{"compound": "gaseous SiF3(OSiMe3)⁺", "system": "doublet, cation of: trifluoro(trimethylsiloxy)silane", "method": "ωB97X-D3(BJ)", "largest F-Si-O angle (at the central atom) [degrees]": 109}